Computed values

FeCo2B (Pnma, no. 62), isolated P impurity
functional: DFT (r2SCAN)
enthalpy of dissolution per P atom: -0.34 eV
E_sol(P) at the solubility limit: 0.78 eV
misfit volume of P: 6.1 Å^3

B2 iron monosilicide, isolated P impurity
functional: DFT (r2SCAN)
enthalpy of dissolution per P atom: 0.91 eV
E_sol(P) at the solubility limit: 1.65 eV
misfit volume of P: 1.2 Å^3

Ti8CN2 (C2/m, no. 12), isolated P impurity
functional: DFT (r2SCAN)
enthalpy of dissolution per P atom: -1.59 eV
E_sol(P) at the solubility limit: 2.12 eV
misfit volume of P: 13.9 Å^3

Zr3N (R-3c, no. 167), isolated P impurity
functional: DFT (r2SCAN)
enthalpy of dissolution per P atom: -2.43 eV
E_sol(P) at the solubility limit: 1.34 eV
misfit volume of P: 15.0 Å^3